Co4SbAs3S4 (P1); r2SCAN meta-GGA; average electron effective mass 2.68 m_0